{"compound": "a-In2O3", "system": "In atom (neighbours O at 2.04, 2.07, 2.19, 2.19 and 2.30 Å; nearest metal In at 3.01 Å; 3.29 Å from the defect) at an O vacancy (charge +2; the missing O was bonded to 3 In; nearest metals In at 2.3 Å, In at 2.4 Å, In at 3.3 Å, In at 3.4 Å and In at 4.0 Å)", "method": "r2SCAN ΔSCF", "remark": "not checked against measurements; a learned potential made the glass; includes a lasting rearrangement of the glass; without the cell's charged background, about 0.2 eV higher per unit of positive charge", "In 3d core-level shift (CLS) from the mean In binding energy in the pristine film [eV]": 0.28}
{"compound": "amorphous indium zinc oxide with an atomic In:Zn ratio of 5:1", "system": "In atom (with a share of the trapped electrons; neighbours O at 2.07, 2.15, 2.23 and 2.62 Å; H at 2.18 Å; nearest metal In at 2.97 Å; 1.72 Å from the defect) at an O vacancy holding one H (charge -1; as H on metal; the missing O was bonded to 4 In; nearest metals In at 1.7 Å, In at 2.4 Å, In at 2.4 Å, In at 2.8 Å and Zn at 3.4 Å)", "method": "r2SCAN ΔSCF", "remark": "not checked against measurements; a learned potential made the glass; metals trap two of the electrons, and in HSE06 such forms are almost never as stable as charge +1; without the cell's charged background, about 0.2 eV higher per unit of positive charge", "In 3d core-level shift (CLS) from the mean In binding energy in the pristine film [eV]": -0.22}
{"compound": "amorphous indium gallium oxide with an atomic In:Ga ratio of 2:1", "system": "In atom (with a share of the trapped electrons; neighbours O at 2.12, 2.20 and 2.26 Å; nearest metal Ga at 2.88 Å; 1.81 Å from the defect) at an O vacancy (charge 0; the missing O was bonded to 2 In and 2 Ga; nearest metals In at 1.8 Å, Ga at 1.8 Å, In at 2.1 Å, Ga at 2.3 Å and Ga at 3.7 Å)", "method": "r2SCAN ΔSCF", "remark": "not checked against measurements; a learned potential made the glass", "In 3d core-level shift (CLS) from the mean In binding energy in the pristine film [eV]": -0.62}